Relaxed structures from a DFT study of these cases, among others:
- a parallel bilayer of MgBr2 on SnSe2 in AbC AbC stacking; sites lettered from the bottom, anions in capitals, strained to a common lattice
- a parallel bilayer of MgBr2 on SnSe2 in AbC BcA stacking; sites lettered from the bottom, anions in capitals, strained to a common lattice
- a parallel bilayer of MgBr2 on SnSe2 midway between AbC AbC and AbC BcA stacking; sites lettered from the bottom, anions in capitals, strained to a common lattice
- a parallel bilayer of MgBr2 on SnSe2 in AbC CaB stacking; sites lettered from the bottom, anions in capitals, strained to a common lattice
- a parallel bilayer of MgBr2 on SnSe2 sliding from AbC AbC to AbC BcA stacking; sites lettered from the bottom, anions in capitals, strained to a common lattice
- a parallel bilayer of MgBr2 on SnSe2 with its upper layer shifted 1/6 of the cell's long diagonal from AbC CaB stacking; sites lettered from the bottom, anions in capitals, strained to a common lattice
- a parallel bilayer of MgBr2 on SnSe2 with its upper layer shifted 5/12 of the cell's long diagonal from AbC CaB stacking; sites lettered from the bottom, anions in capitals, strained to a common lattice
- a parallel bilayer of MgBr2 on SnSe2 with its upper layer shifted 7/12 of the cell's long diagonal from AbC CaB stacking; sites lettered from the bottom, anions in capitals, strained to a common lattice

They can include metastable forms, forms that only their symmetry keeps from distorting, and reference structures, such as a clean host or a free molecule. Many lattices were held, and may come from another functional.

A free-standing sheet (2 Br, 1 Mg, 2 Se and 1 Sn atoms), relaxed in r2SCAN+rVV10:
6
Lattice="3.306 -1.9087 0 3.306 1.9087 0 0 0 24" pbc="T T F"
Se 0 0 6.967
Sn 2.204 0 8.547
Se 4.408 0 10.127
Br 4.408 0 14.029
Mg 0 0 15.531
Br 2.204 0 17.032

A free-standing sheet (2 Br, 1 Mg, 2 Se and 1 Sn atoms), relaxed in r2SCAN+rVV10 with the layers' lateral shift held:
6
Lattice="3.306 -1.9087 0 3.306 1.9087 0 0 0 24" pbc="T T F"
Se 0.005 0 7.097
Sn 2.207 0 8.676
Se 4.399 0 10.257
Br 5.519 0 13.9
Mg 1.099 0 15.402
Br 3.3 0 16.902

A free-standing sheet (2 Br, 1 Mg, 2 Se and 1 Sn atoms), relaxed in r2SCAN+rVV10:
6
Lattice="3.306 -1.9087 0 3.306 1.9087 0 0 0 24" pbc="T T F"
Se 0 0 7.281
Sn 2.204 0 8.86
Se 4.408 0 10.44
Br 0 0 13.717
Mg 2.204 0 15.218
Br 4.408 0 16.718

A free-standing sheet (2 Br, 1 Mg, 2 Se and 1 Sn atoms), relaxed in r2SCAN+rVV10 with the layers' lateral shift held:
6
Lattice="3.306 -1.9087 0 3.306 1.9087 0 0 0 24" pbc="T T F"
Se 6.608 0 7.248
Sn 2.202 0 8.827
Se 4.414 0 10.407
Br 0.547 0 13.75
Mg 2.756 0 15.251
Br 4.962 0 16.752

A free-standing sheet (2 Br, 1 Mg, 2 Se and 1 Sn atoms), relaxed in r2SCAN+rVV10 with the layers' lateral shift held:
6
Lattice="3.306 -1.9087 0 3.306 1.9087 0 0 0 24" pbc="T T F"
Se 6.609 0 7.22
Sn 2.203 0 8.799
Se 4.412 0 10.379
Br 1.1 0 13.778
Mg 3.307 0 15.278
Br 5.511 0 16.779

A free-standing sheet (2 Br, 1 Mg, 2 Se and 1 Sn atoms), relaxed in r2SCAN+rVV10 with the layers' lateral shift held:
6
Lattice="3.306 -1.9087 0 3.306 1.9087 0 0 0 24" pbc="T T F"
Se 0 0 7.24
Sn 2.204 0 8.819
Se 4.407 0 10.399
Br 1.655 0 13.758
Mg 3.856 0 15.258
Br 6.059 0 16.759

A free-standing sheet (2 Br, 1 Mg, 2 Se and 1 Sn atoms), relaxed in r2SCAN+rVV10:
6
Lattice="3.306 -1.9087 0 3.306 1.9087 0 0 0 24" pbc="T T F"
Se 0 0 7.267
Sn 2.204 0 8.846
Se 4.408 0 10.426
Br 2.204 0 13.731
Mg 4.408 0 15.232
Br 0 0 16.732

A free-standing sheet (2 Br, 1 Mg, 2 Se and 1 Sn atoms), relaxed in r2SCAN+rVV10 with the layers' lateral shift held:
6
Lattice="3.306 -1.9087 0 3.306 1.9087 0 0 0 24" pbc="T T F"
Se 6.608 0 7.093
Sn 2.201 0 8.672
Se 4.415 0 10.253
Br 3.298 0 13.904
Mg 5.512 0 15.406
Br 1.107 0 16.906

A free-standing sheet (2 Br, 1 Mg, 2 Se and 1 Sn atoms), relaxed in rev-vdW-DF2:
6
Lattice="3.3225 -1.9182 0 3.3225 1.9182 0 0 0 24" pbc="T T F"
Se 0 0 6.971
Sn 2.215 0 8.577
Se 4.43 0 10.184
Br 4.43 0 14.006
Mg 0 0 15.517
Br 2.215 0 17.028

A free-standing sheet (2 Br, 1 Mg, 2 Se and 1 Sn atoms), relaxed in rev-vdW-DF2 with the layers' lateral shift held:
6
Lattice="3.3225 -1.9182 0 3.3225 1.9182 0 0 0 24" pbc="T T F"
Se 0.007 0 7.096
Sn 2.219 0 8.701
Se 4.419 0 10.308
Br 5.548 0 13.882
Mg 1.104 0 15.393
Br 3.315 0 16.903

A free-standing sheet (2 Br, 1 Mg, 2 Se and 1 Sn atoms), relaxed in rev-vdW-DF2:
6
Lattice="3.3225 -1.9182 0 3.3225 1.9182 0 0 0 24" pbc="T T F"
Se 0 0 7.28
Sn 2.215 0 8.885
Se 4.43 0 10.49
Br 0 0 13.699
Mg 2.215 0 15.209
Br 4.43 0 16.72

A free-standing sheet (2 Br, 1 Mg, 2 Se and 1 Sn atoms), relaxed in rev-vdW-DF2 with the layers' lateral shift held:
6
Lattice="3.3225 -1.9182 0 3.3225 1.9182 0 0 0 24" pbc="T T F"
Se 6.64 0 7.246
Sn 2.213 0 8.851
Se 4.438 0 10.457
Br 0.549 0 13.733
Mg 2.77 0 15.244
Br 4.987 0 16.754

A free-standing sheet (2 Br, 1 Mg, 2 Se and 1 Sn atoms), relaxed in rev-vdW-DF2 with the layers' lateral shift held:
6
Lattice="3.3225 -1.9182 0 3.3225 1.9182 0 0 0 24" pbc="T T F"
Se 6.641 0 7.215
Sn 2.214 0 8.82
Se 4.435 0 10.427
Br 1.106 0 13.763
Mg 3.323 0 15.274
Br 5.539 0 16.784

A free-standing sheet (2 Br, 1 Mg, 2 Se and 1 Sn atoms), relaxed in rev-vdW-DF2 with the layers' lateral shift held:
6
Lattice="3.3225 -1.9182 0 3.3225 1.9182 0 0 0 24" pbc="T T F"
Se 0 0 7.231
Sn 2.215 0 8.836
Se 4.43 0 10.442
Br 1.663 0 13.748
Mg 3.876 0 15.258
Br 6.09 0 16.768

A free-standing sheet (2 Br, 1 Mg, 2 Se and 1 Sn atoms), relaxed in rev-vdW-DF2:
6
Lattice="3.3225 -1.9182 0 3.3225 1.9182 0 0 0 24" pbc="T T F"
Se 0 0 7.262
Sn 2.215 0 8.866
Se 4.43 0 10.472
Br 2.215 0 13.717
Mg 4.43 0 15.228
Br 0 0 16.738

A free-standing sheet (2 Br, 1 Mg, 2 Se and 1 Sn atoms), relaxed in rev-vdW-DF2 with the layers' lateral shift held:
6
Lattice="3.3225 -1.9182 0 3.3225 1.9182 0 0 0 24" pbc="T T F"
Se 6.641 0 7.09
Sn 2.212 0 8.695
Se 4.437 0 10.302
Br 3.314 0 13.888
Mg 5.54 0 15.399
Br 1.113 0 16.909

A free-standing sheet (2 Br, 1 Mg, 2 Se and 1 Sn atoms), relaxed in optB86b-vdW:
6
Lattice="3.3161 -1.9145 0 3.3161 1.9145 0 0 0 24" pbc="T T F"
Se 0 0 6.973
Sn 2.211 0 8.579
Se 4.421 0 10.186
Br 4.421 0 13.999
Mg 0 0 15.513
Br 2.211 0 17.026

A free-standing sheet (2 Br, 1 Mg, 2 Se and 1 Sn atoms), relaxed in optB86b-vdW with the layers' lateral shift held:
6
Lattice="3.3161 -1.9145 0 3.3161 1.9145 0 0 0 24" pbc="T T F"
Se 0.007 0 7.097
Sn 2.215 0 8.702
Se 4.41 0 10.309
Br 5.537 0 13.876
Mg 1.102 0 15.39
Br 3.309 0 16.903

A free-standing sheet (2 Br, 1 Mg, 2 Se and 1 Sn atoms), relaxed in optB86b-vdW:
6
Lattice="3.3161 -1.9145 0 3.3161 1.9145 0 0 0 24" pbc="T T F"
Se 0 0 7.276
Sn 2.211 0 8.882
Se 4.421 0 10.488
Br 0 0 13.697
Mg 2.211 0 15.21
Br 4.421 0 16.723

A free-standing sheet (2 Br, 1 Mg, 2 Se and 1 Sn atoms), relaxed in optB86b-vdW with the layers' lateral shift held:
6
Lattice="3.3161 -1.9145 0 3.3161 1.9145 0 0 0 24" pbc="T T F"
Se 6.627 0 7.242
Sn 2.208 0 8.848
Se 4.429 0 10.454
Br 0.548 0 13.731
Mg 2.765 0 15.244
Br 4.977 0 16.757

A free-standing sheet (2 Br, 1 Mg, 2 Se and 1 Sn atoms), relaxed in optB86b-vdW with the layers' lateral shift held:
6
Lattice="3.3161 -1.9145 0 3.3161 1.9145 0 0 0 24" pbc="T T F"
Se 6.629 0 7.214
Sn 2.209 0 8.819
Se 4.426 0 10.426
Br 1.104 0 13.759
Mg 3.317 0 15.273
Br 5.528 0 16.786

A free-standing sheet (2 Br, 1 Mg, 2 Se and 1 Sn atoms), relaxed in optB86b-vdW with the layers' lateral shift held:
6
Lattice="3.3161 -1.9145 0 3.3161 1.9145 0 0 0 24" pbc="T T F"
Se 0 0 7.229
Sn 2.211 0 8.834
Se 4.421 0 10.44
Br 1.66 0 13.745
Mg 3.868 0 15.258
Br 6.078 0 16.771

A free-standing sheet (2 Br, 1 Mg, 2 Se and 1 Sn atoms), relaxed in optB86b-vdW:
6
Lattice="3.3161 -1.9145 0 3.3161 1.9145 0 0 0 24" pbc="T T F"
Se 0 0 7.259
Sn 2.211 0 8.864
Se 4.421 0 10.469
Br 2.211 0 13.715
Mg 4.421 0 15.228
Br 0 0 16.741

A free-standing sheet (2 Br, 1 Mg, 2 Se and 1 Sn atoms), relaxed in optB86b-vdW with the layers' lateral shift held:
6
Lattice="3.3161 -1.9145 0 3.3161 1.9145 0 0 0 24" pbc="T T F"
Se 6.627 0 7.09
Sn 2.208 0 8.696
Se 4.429 0 10.303
Br 3.307 0 13.882
Mg 5.529 0 15.396
Br 1.111 0 16.909

A free-standing sheet (2 Br, 1 Mg, 2 Se and 1 Sn atoms), relaxed in LDA:
6
Lattice="3.261 -1.8827 0 3.261 1.8827 0 0 0 24" pbc="T T F"
Se 0 0 7.042
Sn 2.174 0 8.627
Se 4.348 0 10.214
Br 4.348 0 13.971
Mg 0 0 15.465
Br 2.174 0 16.957

A free-standing sheet (2 Br, 1 Mg, 2 Se and 1 Sn atoms), relaxed in LDA with the layers' lateral shift held:
6
Lattice="3.261 -1.8827 0 3.261 1.8827 0 0 0 24" pbc="T T F"
Se 0.005 0 7.175
Sn 2.177 0 8.76
Se 4.34 0 10.347
Br 5.442 0 13.837
Mg 1.085 0 15.332
Br 3.256 0 16.824

A free-standing sheet (2 Br, 1 Mg, 2 Se and 1 Sn atoms), relaxed in LDA:
6
Lattice="3.261 -1.8827 0 3.261 1.8827 0 0 0 24" pbc="T T F"
Se 0 0 7.379
Sn 2.174 0 8.963
Se 4.348 0 10.551
Br 0 0 13.633
Mg 2.174 0 15.128
Br 4.348 0 16.621

A free-standing sheet (2 Br, 1 Mg, 2 Se and 1 Sn atoms), relaxed in LDA with the layers' lateral shift held:
6
Lattice="3.261 -1.8827 0 3.261 1.8827 0 0 0 24" pbc="T T F"
Se 6.517 0 7.343
Sn 2.172 0 8.927
Se 4.355 0 10.515
Br 0.539 0 13.67
Mg 2.719 0 15.164
Br 4.895 0 16.657

A free-standing sheet (2 Br, 1 Mg, 2 Se and 1 Sn atoms), relaxed in LDA with the layers' lateral shift held:
6
Lattice="3.261 -1.8827 0 3.261 1.8827 0 0 0 24" pbc="T T F"
Se 6.518 0 7.31
Sn 2.173 0 8.894
Se 4.353 0 10.482
Br 1.085 0 13.703
Mg 3.262 0 15.197
Br 5.437 0 16.69

A free-standing sheet (2 Br, 1 Mg, 2 Se and 1 Sn atoms), relaxed in LDA with the layers' lateral shift held:
6
Lattice="3.261 -1.8827 0 3.261 1.8827 0 0 0 24" pbc="T T F"
Se 6.521 0 7.329
Sn 2.174 0 8.913
Se 4.349 0 10.5
Br 1.632 0 13.684
Mg 3.804 0 15.179
Br 5.978 0 16.671

A free-standing sheet (2 Br, 1 Mg, 2 Se and 1 Sn atoms), relaxed in LDA:
6
Lattice="3.261 -1.8827 0 3.261 1.8827 0 0 0 24" pbc="T T F"
Se 0 0 7.362
Sn 2.174 0 8.946
Se 4.348 0 10.532
Br 2.174 0 13.652
Mg 4.348 0 15.146
Br 0 0 16.638

A free-standing sheet (2 Br, 1 Mg, 2 Se and 1 Sn atoms), relaxed in LDA with the layers' lateral shift held:
6
Lattice="3.261 -1.8827 0 3.261 1.8827 0 0 0 24" pbc="T T F"
Se 6.519 0 7.169
Sn 2.172 0 8.754
Se 4.353 0 10.341
Br 3.256 0 13.844
Mg 5.437 0 15.338
Br 1.091 0 16.83

A free-standing sheet (2 Br, 1 Mg, 2 Se and 1 Sn atoms), relaxed in r2SCAN+rVV10 with the layers' lateral shift held:
6
Lattice="3.306 -1.9087 0 3.306 1.9087 0 0 0 24" pbc="T T F"
Se 3.304 1.903 7.171
Sn 2.203 -0.003 8.75
Se 4.411 0.008 10.33
Br 1.1 0.471 13.827
Mg 3.307 0.479 15.329
Br 5.511 0.482 16.829
